First-principles data

Within r2SCAN+rVV10, the band of the umbrella of CH3 bonded to C (mixed with the wag of CH2 bonded to C and N; 3 modes per cell) at the reacting site after the step O-H* + Hf(NEtMe)4 → O-Hf(NEtMe)3* + HNEtMe on alpha-cristobalite SiO2 (101) surface carrying 4.9 × 10¹⁴ single silanols/cm² (simulation cell of 1.6 nm²) (remark: such values missed their lab check in r2SCAN+rVV10; the product may have lower forms) is found to have a harmonic wavenumber (intensity-weighted mean) of 1387 cm-1.